formula, space group, case, functional, remark, result, measured
CeKGeSe4, P21, -, r2SCAN meta-GGA, -, formation energy -1.35 eV per atom, -
Au2NaRb2, C2/c, -, r2SCAN meta-GGA, -, density 5.54 g/cc; decomposition energy ΔE_d (compound minus competing phases) 22 meV atom⁻¹; cohesion energy 2.15 eV per atom; electronic DOS g(E_F) 0.31 per eV per atom, -
Zr5Ge3B (0001) surface, P63/mcm, -, r2SCAN meta-GGA, -, surface energy γ 1.87 J/m2, -
Ta2CTe2 (0001) surface, P-3m1, -, DFT-LDA, -, surface energy γ 0.13 J/m2, -
MnLu4S7, C2/m, -, r2SCAN meta-GGA, -, net magnetic moment μ 0.00 Bohr magnetons per atom, -
Mg2Al2S5, P-3m1, -, HSE06 hybrid DFT, -, theoretical E_g^dir 3.16 eV, -
TlSc3O, Pm-3m, -, r2SCAN+rVV10, -, atomic volume 17.3 Å³ per atom, -
CaY5Bi6, C2/m, -, r2SCAN+rVV10, -, net magnetic moment μ 0.00 Bohr magnetons per atom, -
ZrSc2 (401) surface, C2/m, -, r2SCAN meta-GGA, -, surface energy γ 1.38 J/m2, -
perovskite AlTi3N, -, compare: structure, LDA against the same structure relaxed again, -, ΔE (LDA) relative to the lower-lying structure reported for this attempt 28 meV atom⁻¹, -
PbZr2N (0001) surface, P63/mmc, -, r2SCAN meta-GGA, -, adsorption energy of CO calculated with the r²SCAN functional -3.242 eV, -
Hf3ScN4, Pm-3m, -, r2SCAN+rVV10, -, atomic volume 11.4 Å³ per atom, -
Mg4Sb2O9, P-1, -, r2SCAN meta-GGA, -, density 4.96 g/cc; decomposition energy ΔE_d (compound minus competing phases) 15 meV atom⁻¹; cohesion energy 4.84 eV per atom, -
Tl2Se, P-3m1, spin-restricted, r2SCAN meta-GGA, -, density 8.11 g/cc; cohesion energy 2.67 eV per atom; electronic DOS g(E_F) 0.02 per eV per atom, "Tl2Se (phase not stated): cohesive energy = 2.37 eV per atom (heats of formation); Tl2Se (tetragonal, P4/n): density = 9.05 g/cm³"
MoZr26O54, Fm-3m, -, r2SCAN meta-GGA, the magnetic order is undecided, maximum local magnetic moment 1.27 μB; net magnetization 0.03 T, -
GaBiO4, Cmmm, -, Slack's formula on r2SCAN's elastic constants, -, "κ_L (Slack, 300 K) 11.7 W/m·K", -
BiAsO4, C2/c, -, r2SCAN meta-GGA, -, density 6.97 g/cc; cohesion energy 3.70 eV per atom, BiAsO4 (phase not stated): density = 7.14 g/cm³
AuSc3N, Imma, -, r2SCAN meta-GGA, -, density 6.82 g/cc; decomposition energy ΔE_d (compound minus competing phases) -30 meV atom⁻¹; cohesion energy 5.38 eV per atom; electronic DOS g(E_F) 0.73 per eV per atom, -
Ga3O3N, Imm2, -, HSE06 hybrid DFT, -, theoretical E_gap 2.41 eV, -
AgCsO, I4/mmm, -, r2SCAN meta-GGA, -, net magnetic moment μ 0.00 Bohr magnetons per atom, -
Sc5Rh2In4, Pbam, -, r2SCAN meta-GGA, -, formation energy -0.77 eV per atom, -
Ti8N5, P-4m2, -, r2SCAN meta-GGA, -, net magnetic moment μ 0.00 Bohr magnetons per atom, -
Cu2CdSnTe4, I-42m, -, r2SCAN+rVV10, -, density 6.07 g/cc; decomposition energy ΔE_d (compound minus competing phases) 12 meV atom⁻¹; cohesion energy 3.13 eV per atom, "density = 6.127 g/cm³ (stannite, 300 K, X-ray)"
ScNaRb2Br6, Fm-3m, -, HSE06 hybrid DFT, -, theoretical E_gap 4.52 eV, -
BiTl7, I4/mmm, -, r2SCAN+rVV10, -, formation energy -0.01 eV per atom, BiTl7 (phase not stated): formation enthalpy = -23 kJ/mol (298 K)
Ti2Zn3, P4/m, (121) surface, r2SCAN meta-GGA, -, E_ad of H using r²SCAN -1.00 eV; E_ad of S using r²SCAN -2.89 eV; difference in adsorption energies (H minus S) at the r²SCAN level 1.90 eV, -
NiLaSi, I41md, spin-restricted, r2SCAN meta-GGA, -, atomic volume 20.4 Å³ per atom, -
Al16SbAs15S48, Cm, -, HSE06 hybrid DFT, -, theoretical E_g (with SOC) 1.86 eV, -
Ag2HgSnSe2S2, C2, -, HSE06+D3, -, atomic volume 25.2 Å³ per atom, -
Ba2ZnGe2O7, P-421m, -, r2SCAN meta-GGA, -, r2SCAN electronic dielectric constant 3.15, -
NiCu8, P-3m1, (0001) surface, r2SCAN meta-GGA, -, work function 4.88 eV, -
Ni2CaLiGe2 (01-11) surface, P-3m1, -, "learned potential, on a structure that it relaxed and DFT didn't", -, "MLIP adsorption energy of CO at the MLIP-relaxed geometry, without DFT relaxation -1.38 eV", -